With r2SCAN+rVV10, we obtain for the reaction B-N + H2 → B-H + H-N of one molecule with one B-N bond in a-BN (sp²) (at one 1.51 Å bond picked for a low transition state and for a low product, with the attacked B bonded to 3 N, and the leaving N to 3 B at angles of 105° and 135° to the bond, at the transition state) (remark: the glass is a bond-switching model) a wavenumber of the imaginary mode with the remaining glass immobilised of 809 cm^-1, a B···N separation of the attacked centre and the leaving atom of 1.99 angstrom, a separation between the B under attack and the incoming molecule's attacking H of 1.36 angstrom, a H(attacking)–H(transferred) distance of 0.91 angstrom and a separation between the departing nitrogen and the hydrogen being transferred of 1.56 angstrom. With r2SCAN+rVV10, we obtain for the reaction Ge-S + H2 → Ge-H + H-S of one molecule with one Ge-S bond in amorphous GeS2 (at one 2.26 Å bond picked as typical, with the attacked Ge bonded to 4 S, and the leaving S to 2 Ge at an angle of 82° to the bond, at the transition state) (remark: a learned potential made the glass) a wavenumber of the imaginary mode with the remaining glass immobilised of 427 cm^-1, a Ge···S separation of the attacked centre and the leaving atom of 3.45 angstrom, a separation between the Ge under attack and the incoming molecule's attacking H of 2.23 angstrom, a H(attacking)–H(transferred) distance of 0.78 angstrom and a separation between the departing sulfur and the hydrogen being transferred of 2.25 angstrom. Calculations on the reaction Si-CH3 + HBr → Si-Br + CH4 of one molecule with one Si-CH3 bond in porous organosilicate glass (SiCOH) with two methyl groups to three Si (modelled as Si27C18O45H54) (at one 1.84 Å bond picked as typical, with the attacked Si bonded to 3 O and 1 C, and the leaving C to 3 H and 1 Si at angles of 110°, 111° and 112° to the bond, at the transition state) with r2SCAN+rVV10 (remark: the glass is a bond-switching model) yield a wavenumber of the imaginary mode with the remaining glass immobilised of 113 cm^-1, a Si···C separation of the attacked centre and the leaving atom of 2.42 angstrom, a Si(attacked)–Br(molecule) distance of 2.99 angstrom, a Br(molecule)–H(transferred) distance of 2.18 angstrom and a separation between the departing carbon and the hydrogen being transferred of 1.15 angstrom. Calculations on the reaction Si-N + H2S → Si-SH + H-N of one molecule with one Si-N bond in amorphous phase of Si2N2O (at one 1.69 Å bond picked as typical, with the attacked Si bonded to 3 N and 1 O, and the leaving N to 3 Si at angles of 121° and 139° to the bond, at the transition state) with r2SCAN+rVV10 (remark: a learned potential made the glass; other bonds change too; the attacked bond doesn't fully break) yield a wavenumber of the imaginary mode with the remaining glass immobilised of 1099 cm^-1, a Si···N separation of the attacked centre and the leaving atom of 1.78 angstrom, a Si(attacked)–S(molecule) distance of 2.38 angstrom, a S(molecule)–H(transferred) distance of 1.52 angstrom and a separation between the departing nitrogen and the hydrogen being transferred of 1.49 angstrom.